| crystal | symmetry | system | theory | result |
|---|---|---|---|---|
| Li2CdGeSe2Te2 | Fmm2 | - | HSE06 hybrid DFT | lattice parameter along the a axis 8.398 Å; unit cell dimension b 8.720 Å; mass density 4.587 g/cm3; avg. NN distance r_NN 2.514 Å; shortest Cd nearest-neighbour distance 2.731 Å; maximum distance from Cd to its first-shell neighbors 2.825 Å |
| Ag2HgGeTe4 | I-4, no. 82 | under biaxial strain of -1.5% in the (001) plane | r2SCAN meta-GGA | lattice parameter along the a axis 6.325 Å; lattice parameter c 12.81 Å; mass density 6.476 g/cm3; avg. NN distance r_NN 2.687 Å; shortest Ge nearest-neighbour distance 2.622 Å; maximum distance from Ge to its first-shell neighbors 2.622 Å |
| Ga2AlAsSb2 | I-4m2, no. 119 | - | DFT (PBEsol) | lattice parameter along the a axis 5.332 Å; lattice parameter c 9.002 Å; mass density 6.293 g/cm3; avg. NN distance r_NN 2.744 Å; shortest Ga nearest-neighbour distance 2.733 Å; maximum distance from Ga to its first-shell neighbors 2.854 Å |
| ordered Mg0.5Zn0.5S | P3m1, no. 156 | under biaxial strain of +1.2% in the (0001) plane | r2SCAN meta-GGA | lattice parameter along the a axis 3.953 Å; lattice parameter c 6.320 Å; mass density 2.987 g/cm3; avg. NN distance r_NN 2.372 Å; shortest Zn nearest-neighbour distance 2.339 Å; maximum distance from Zn to its first-shell neighbors 2.393 Å |
| TaTi2SiC4 | P3m1, no. 156 | [0001] axis strained uniaxially by -2.4% | r2SCAN meta-GGA | lattice parameter along the a axis 3.309 Å; lattice parameter c 10.62 Å; mass density 5.819 g/cm3; avg. NN distance r_NN 1.972 Å; shortest Si nearest-neighbour distance 1.863 Å; maximum distance from Si to its first-shell neighbors 2.001 Å |
| YInSe3 | R3m, no. 160 | - | rev-vdW-DF2 | lattice parameter along the a axis 4.145 Å; lattice parameter c 28.81 Å; mass density 5.120 g/cm3; avg. NN distance r_NN 2.668 Å |
| BaAl2Se2Te2 | Cccm, no. 66 | [100] axis strained uniaxially by -2% | r2SCAN meta-GGA | lattice parameter along the a axis 6.389 Å; unit cell dimension b 11.99 Å; lattice parameter c 11.97 Å; mass density 4.380 g/cm3; avg. NN distance r_NN 2.619 Å; shortest Ba nearest-neighbour distance 3.528 Å |
| ordered Ga0.5Al0.5N | P-4m2, no. 115 | under biaxial strain of +0.8% in the (001) plane | r2SCAN meta-GGA | lattice parameter along the a axis 3.165 Å; lattice parameter c 8.775 Å; mass density 4.712 g/cm3; avg. NN distance r_NN 1.917 Å; shortest Ga nearest-neighbour distance 1.948 Å; maximum distance from Ga to its first-shell neighbors 1.954 Å |